Relaxed structures from a DFT study of interstitial H in Zn2SnO4 (P4122)

They can include metastable forms and reference structures, such as a clean host or a free molecule. Learned potentials proposed many of the starting structures, and made any amorphous part.

A periodic cell (HO64Sn16Zn32, charge +1), relaxed in DD-RSH-CAM with forces of up to 0.19 eV/Å left:
113
Lattice="6.133 6.133 -8.6148 6.133 -6.133 -8.6148 -6.133 6.133 -8.6148" pbc="T T T"
Zn 4.74 6.14 -23.698
O 6.041 4.565 -23.634
O 4.54 3.213 -21.638
O 4.534 6.041 -21.602
Zn 6.122 4.732 -21.519
O 7.718 3.221 -21.433
Zn 4.358 7.705 -20.585
O 2.94 4.553 -19.49
Sn 7.583 3.029 -19.393
O 6.257 4.559 -19.412
O 2.932 1.6 -19.283
O 6.216 1.563 -19.339
O 9.061 1.581 -19.282
O 2.906 7.734 -19.276
Zn 4.593 4.593 -18.304
O 1.583 0.105 -17.277
O 7.713 0.08 -17.286
O 1.6 2.94 -17.328
O 7.724 2.926 -17.342
O 1.599 6.235 -17.275
O 1.606 9.07 -17.332
O 4.554 0.093 -17.184
O 10.687 0.103 -17.174
Zn 0.004 1.408 -17.231
Zn 6.133 1.394 -17.229
Sn 3.073 1.461 -17.241
Sn 9.195 1.451 -17.231
O 4.599 6.262 -17.201
Zn 0.013 7.529 -17.22
Sn 3.081 7.595 -17.229
O 4.547 2.939 -17.124
Zn 1.551 4.593 -16.155
Zn 7.683 4.55 -16.125
O 3.215 1.6 -15.192
O 9.331 1.602 -15.183
O 3.205 7.732 -15.18
Zn 4.737 0.01 -15.077
O -0.091 1.592 -15.122
O 6.041 1.588 -15.13
Sn -1.454 3.08 -15.092
Sn 4.686 3.08 -15.077
Zn -1.392 6.141 -15.067
O -0.094 7.723 -15.128
Sn -1.45 9.211 -15.07
O 3.186 -1.575 -14.969
O 9.319 -1.598 -14.977
O -0.089 4.561 -15.026
O 3.211 4.56 -14.976
O 6.041 4.569 -15.024
Zn 4.715 6.139 -15.049
Zn 1.575 1.572 -14.055
Zn 7.669 1.556 -14.004
Zn 1.543 7.686 -14
O 4.522 -2.908 -13.016
O 4.535 -0.078 -12.967
O -1.61 3.219 -13.049
O 4.541 3.211 -13.028
O -1.579 6.042 -12.971
O 4.552 6.051 -12.961
Sn 9.184 -1.456 -12.928
Sn 3.049 -1.431 -12.927
Zn 6.121 -1.385 -12.911
O 7.711 -0.079 -12.87
Zn 0.002 4.74 -12.927
Sn 3.073 4.693 -12.927
Zn 6.132 4.745 -12.917
O 1.58 6.045 -12.869
O 7.718 -2.918 -12.803
O 1.552 -0.045 -12.831
O 1.619 3.206 -12.825
O 7.727 3.205 -12.81
H 0.468 1.099 -11.875
Zn 4.593 1.561 -11.851
Zn -1.556 7.682 -11.851
O 0.112 1.532 -11.082
O 2.953 -1.615 -10.868
O -3.198 4.538 -10.872
O 2.949 4.542 -10.868
Sn 7.591 -3.055 -10.756
O 6.231 -1.566 -10.812
Zn 7.521 0.011 -10.764
Sn 1.5 3.089 -10.784
Sn 7.569 3.085 -10.76
O 0.095 4.511 -10.818
O 6.223 4.573 -10.813
Zn 1.388 6.123 -10.767
O 6.224 -4.536 -10.715
O 6.213 1.594 -10.706
Zn 1.564 -0.156 -10.597
O 2.906 1.566 -10.643
Zn 4.616 -1.554 -9.674
Zn -1.551 4.586 -9.686
Zn 4.6 4.608 -9.681
O 1.523 2.875 -8.751
O 1.585 0.105 -8.618
O 4.552 0.099 -8.563
Sn 3.089 1.472 -8.587
O 4.536 -3.201 -8.513
O -1.553 2.914 -8.507
O 4.523 2.953 -8.505
Zn 0.043 1.389 -8.428
Zn -4.595 4.596 -7.547
Zn 1.531 4.591 -7.533
O 3.193 1.608 -6.552
O 3.201 -1.579 -6.359
O -0.102 1.592 -6.435
Sn -1.47 3.085 -6.441
O -0.1 4.559 -6.408
Zn 1.557 1.561 -5.338
Sn 3.06 -1.441 -4.307
O 1.578 -0.087 -4.247
Zn -1.542 1.564 -3.228
Zn 1.396 0.018 -2.15

A periodic cell (HO64Sn16Zn32, net moment 1 μB), relaxed in DD-RSH-CAM with forces of up to 0.19 eV/Å left:
113
Lattice="6.133 6.133 -8.6148 6.133 -6.133 -8.6148 -6.133 6.133 -8.6148" pbc="T T T"
Zn 4.743 6.132 -23.712
O 4.542 3.205 -21.646
O 4.551 6.044 -21.638
Zn 6.137 4.737 -21.54
O 7.733 3.203 -21.437
O 2.913 4.518 -19.493
Sn 7.599 3.058 -19.389
O 6.245 4.534 -19.431
H 4.622 6.136 -19.387
O 2.932 1.591 -19.284
O 6.227 1.58 -19.338
O 9.072 1.59 -19.281
O 2.913 7.755 -19.279
Zn 4.587 4.57 -18.289
O 1.58 0.094 -17.279
O 7.717 0.095 -17.281
O 1.591 2.934 -17.339
O 7.729 2.933 -17.338
O 1.582 6.228 -17.282
O 1.589 9.069 -17.334
O 4.551 0.1 -17.185
O 10.686 0.098 -17.185
Zn 0.003 1.404 -17.231
Zn 6.137 1.398 -17.231
Sn 3.062 1.456 -17.238
Sn 9.201 1.458 -17.231
Sn 3.065 7.593 -17.23
O 4.539 2.938 -17.127
O 4.551 6.228 -17.136
Zn 1.547 4.588 -16.157
O 3.205 1.597 -15.189
O 9.332 1.602 -15.185
O 3.2 7.737 -15.181
Zn 4.736 0.004 -15.078
O -0.087 1.587 -15.127
O 6.04 1.585 -15.128
Sn -1.451 3.068 -15.084
Sn 4.682 3.072 -15.073
Zn -1.398 6.135 -15.079
Zn 4.743 6.141 -15.062
O -0.093 7.713 -15.126
Sn -1.453 9.199 -15.081
O 3.204 -1.583 -14.976
O 9.333 -1.598 -14.977
O 3.199 4.538 -14.974
O -0.093 4.555 -15.029
O 6.046 4.554 -15.03
O -0.089 10.683 -15.031
Zn 1.552 1.552 -14.001
Zn 7.68 1.552 -14
Zn 1.549 7.685 -14.003
O 4.543 -2.927 -13.03
O 4.554 -0.088 -12.973
O -1.593 3.202 -13.03
O 4.543 3.205 -13.028
O -1.581 6.04 -12.972
O 4.554 6.043 -12.974
Sn 3.07 -1.45 -12.928
Sn 9.198 -1.453 -12.927
Zn 6.134 -1.392 -12.924
O 1.584 -0.09 -12.877
O 7.716 -0.088 -12.876
Zn 0.004 4.743 -12.926
Sn 3.07 4.682 -12.928
Zn 6.136 4.737 -12.926
O 1.585 6.044 -12.877
O 7.723 -2.93 -12.824
O 1.597 3.207 -12.82
O 7.725 3.207 -12.819
Zn -1.546 1.57 -11.869
Zn -1.545 7.683 -11.85
Zn 4.588 1.551 -11.847
O 2.937 -1.59 -10.879
O -3.201 4.549 -10.875
O 2.939 4.55 -10.878
Sn 7.578 -3.072 -10.776
O 6.223 -1.578 -10.82
Zn 1.399 0.004 -10.772
Zn 7.531 0.003 -10.771
Sn 1.466 3.081 -10.769
Sn 7.577 3.078 -10.767
O 0.093 4.559 -10.82
O 6.223 4.563 -10.82
Zn 1.396 6.136 -10.771
O 6.223 -4.555 -10.723
O 0.112 1.605 -10.727
O 2.938 1.597 -10.664
O 6.223 1.584 -10.721
Zn 4.587 -1.544 -9.695
Zn -1.547 4.59 -9.692
Zn 4.588 4.589 -9.691
O 1.583 0.097 -8.667
O 1.6 2.937 -8.721
O 4.553 0.094 -8.569
Zn 0.003 1.403 -8.618
Zn 6.133 1.398 -8.617
Sn 3.071 1.457 -8.615
O 4.542 -3.199 -8.515
O -1.591 2.934 -8.512
O 4.543 2.935 -8.514
Zn 1.552 -1.545 -7.542
Zn -4.584 4.586 -7.542
Zn 1.549 4.588 -7.54
O 3.204 1.59 -6.567
O -0.089 1.59 -6.512
Sn -1.454 3.073 -6.463
O 3.205 -1.59 -6.356
O -0.093 4.559 -6.417
Zn 1.549 1.554 -5.387
Sn 3.062 -1.448 -4.307
O 1.581 -0.088 -4.264
Zn -1.544 1.552 -3.238
Zn 1.402 0.004 -2.157

A periodic cell (HO64Sn16Zn32, charge -1), relaxed in DD-RSH-CAM with forces of up to 0.16 eV/Å left:
113
Lattice="6.133 6.133 -8.6148 6.133 -6.133 -8.6148 -6.133 6.133 -8.6148" pbc="T T T"
Zn 4.755 6.099 -23.743
O 4.551 6.008 -21.768
O 4.532 3.181 -21.638
O 7.76 3.198 -21.456
Zn 6.13 4.746 -21.54
Zn 4.587 7.524 -20.381
O 2.836 4.489 -19.532
O 6.308 4.521 -19.47
Sn 7.622 3.053 -19.406
H 4.527 6.137 -19.386
O 2.916 1.582 -19.297
O 6.243 1.573 -19.347
O 9.085 1.588 -19.283
O 2.833 7.783 -19.242
Zn 4.587 4.751 -18.393
O 1.569 2.932 -17.35
O 1.59 0.105 -17.28
O 7.721 0.095 -17.286
Sn 3.072 1.488 -17.251
O 7.74 2.93 -17.345
O 1.578 6.219 -17.267
O 1.563 9.076 -17.299
O 4.558 0.121 -17.205
O 10.693 0.091 -17.181
Zn 0.012 1.412 -17.23
Zn 6.138 1.422 -17.249
Sn 9.204 1.456 -17.228
O 4.528 2.985 -17.159
Zn 0.002 7.517 -17.218
Sn 3.061 7.594 -17.217
O 4.55 6.265 -17.005
Zn 1.545 4.577 -16.155
O 3.204 1.615 -15.199
O 9.321 1.601 -15.192
O 3.186 7.786 -15.164
Zn 4.732 0.03 -15.095
O -0.076 1.579 -15.141
O 6.043 1.606 -15.149
Sn 4.68 3.095 -15.113
Zn -1.401 6.111 -15.063
O -0.096 7.685 -15.109
Sn -1.446 9.18 -15.069
O 3.215 -1.557 -14.981
O 6.037 -1.545 -15.048
Sn -1.453 3.044 -15.044
O -0.09 4.534 -15.008
O 3.188 4.539 -14.966
O 6.057 4.561 -15.018
Zn 4.754 6.174 -15.03
O -0.073 10.651 -15.044
Zn 1.553 1.56 -14.005
Zn 7.678 1.563 -14.003
Zn 1.551 7.687 -14.004
O 4.551 -2.915 -13.035
O 4.558 -0.069 -12.993
O -1.605 3.153 -12.998
O 4.545 3.209 -13.044
O -1.575 6.018 -12.952
O 4.56 6.048 -12.977
O 7.696 -2.935 -12.859
Sn 9.196 -1.454 -12.944
Sn 3.077 -1.436 -12.931
Zn 6.135 -1.378 -12.94
O 1.588 -0.078 -12.888
O 7.712 -0.079 -12.892
Sn -3.061 4.651 -12.906
Zn 0.006 4.719 -12.909
Sn 3.071 4.683 -12.929
Zn 6.145 4.729 -12.928
O 1.588 6.045 -12.872
O 1.606 3.21 -12.814
O 7.701 3.207 -12.808
Zn 4.588 1.555 -11.853
Zn -1.546 7.675 -11.838
O 2.967 -1.593 -10.886
O -3.217 4.558 -10.86
O 2.953 4.552 -10.874
Sn 7.547 -3.076 -10.801
O 6.196 -1.573 -10.835
Zn 1.394 0.003 -10.772
Zn 7.536 0.004 -10.772
Sn 1.489 3.087 -10.753
O 0.11 4.567 -10.811
O 6.208 4.572 -10.811
Zn 1.401 6.136 -10.772
O 6.208 -4.566 -10.733
O 0.176 1.619 -10.688
O 2.966 1.6 -10.656
O 6.195 1.58 -10.707
Sn 7.548 3.083 -10.742
Zn 4.589 -1.548 -9.689
Zn -1.545 4.598 -9.704
Zn 4.586 4.578 -9.675
O 1.587 0.085 -8.656
O 1.628 2.942 -8.703
O 4.558 0.076 -8.55
Zn -0.003 1.394 -8.618
Sn 3.076 1.443 -8.613
O 4.545 -3.203 -8.498
O 4.55 2.921 -8.506
O -1.601 2.959 -8.519
Zn 1.552 -1.554 -7.538
Zn -4.573 4.595 -7.539
Zn 1.55 4.587 -7.54
O 3.215 1.564 -6.563
O -0.074 1.621 -6.5
Sn -1.445 3.094 -6.472
O 3.185 4.487 -6.381
O 3.205 -1.608 -6.343
Zn 1.56 1.545 -5.389
O 1.59 -0.099 -4.263
Zn -1.547 1.561 -3.252
Zn 1.413 0.003 -2.157

A periodic cell (HO64Sn16Zn32, net moment 1 μB), relaxed in DD-RSH-CAM with forces of up to 0.15 eV/Å left:
113
Lattice="6.133 6.133 -8.6148 6.133 -6.133 -8.6148 -6.133 6.133 -8.6148" pbc="T T T"
Zn 4.74 6.139 -23.698
O 6.044 4.567 -23.632
O 4.542 3.215 -21.633
O 4.536 6.042 -21.605
Zn 6.124 4.735 -21.518
O 7.718 3.22 -21.437
Zn 4.359 7.703 -20.583
O 2.94 4.554 -19.488
Sn 7.579 3.029 -19.396
O 6.257 4.561 -19.413
O 2.929 1.601 -19.283
O 6.212 1.561 -19.337
O 9.062 1.58 -19.281
O 2.905 7.733 -19.276
Zn 4.595 4.597 -18.307
O 1.582 0.102 -17.28
O 7.71 0.079 -17.287
O 1.6 2.939 -17.328
O 7.724 2.925 -17.34
O 1.596 6.23 -17.277
O 1.605 9.071 -17.327
O 4.557 0.089 -17.182
O 10.691 0.099 -17.173
Zn 0.004 1.407 -17.232
Zn 6.132 1.395 -17.228
Sn 9.197 1.447 -17.228
Sn 3.076 1.457 -17.239
O 4.602 6.26 -17.198
Zn 0.014 7.53 -17.22
Sn 3.08 7.591 -17.228
O 4.547 2.941 -17.13
Zn 1.552 4.592 -16.154
Zn 7.683 4.549 -16.124
O 3.215 1.598 -15.189
O 9.333 1.602 -15.181
O 3.205 7.731 -15.177
Zn 4.739 0.01 -15.078
O -0.091 1.591 -15.126
O 6.045 1.585 -15.131
Sn -1.453 3.081 -15.091
Sn 4.689 3.077 -15.08
Zn -1.391 6.14 -15.066
Zn 4.716 6.139 -15.05
O -0.092 7.722 -15.129
Sn -1.447 9.215 -15.067
O 3.188 -1.575 -14.968
O 9.319 -1.597 -14.978
O -0.087 4.561 -15.025
O 3.213 4.56 -14.978
O 6.042 4.57 -15.022
Zn 1.573 1.571 -14.057
Zn 7.671 1.556 -14.003
Zn 1.543 7.685 -14.001
O 4.522 -2.907 -13.014
O 4.537 -0.074 -12.97
O -1.61 3.218 -13.045
O 4.542 3.211 -13.028
O -1.576 6.046 -12.972
O 4.554 6.056 -12.963
Sn 9.183 -1.452 -12.929
Sn 3.046 -1.425 -12.924
Zn 6.119 -1.384 -12.91
O 7.707 -0.077 -12.868
Zn 0.002 4.739 -12.927
Sn 3.072 4.697 -12.928
Zn 6.131 4.746 -12.917
O 1.577 6.048 -12.866
O 7.715 -2.919 -12.808
O 1.551 -0.041 -12.831
O 1.617 3.205 -12.828
O 7.725 3.207 -12.811
H 0.467 1.098 -11.879
Zn 4.593 1.56 -11.85
Zn -1.558 7.684 -11.849
O 0.108 1.529 -11.085
O 2.951 -1.616 -10.864
O -3.198 4.538 -10.871
O 2.948 4.543 -10.868
Sn 7.589 -3.051 -10.759
O 6.227 -1.565 -10.813
Zn 7.52 0.01 -10.764
Sn 1.498 3.087 -10.78
Sn 7.566 3.085 -10.758
O 0.093 4.513 -10.821
O 6.22 4.575 -10.815
Zn 1.386 6.124 -10.766
O 6.224 -4.537 -10.715
O 6.211 1.592 -10.704
Zn 1.564 -0.154 -10.598
O 2.907 1.567 -10.648
Zn 4.613 -1.551 -9.676
Zn -1.551 4.584 -9.687
Zn 4.599 4.606 -9.683
O 1.522 2.878 -8.743
O 1.583 0.099 -8.619
O 4.556 0.096 -8.559
Sn 3.087 1.467 -8.591
O 4.539 -3.2 -8.517
O -1.551 2.912 -8.511
O 4.525 2.953 -8.505
Zn 0.045 1.388 -8.429
Zn -4.593 4.598 -7.543
Zn 1.531 4.593 -7.531
O 3.197 1.608 -6.553
O 3.201 -1.579 -6.36
O -0.1 1.59 -6.436
Sn -1.468 3.084 -6.442
O -0.099 4.559 -6.405
Zn 1.56 1.559 -5.343
Sn 3.06 -1.437 -4.307
O 1.575 -0.083 -4.245
Zn -1.542 1.565 -3.226
Zn 1.395 0.016 -2.15
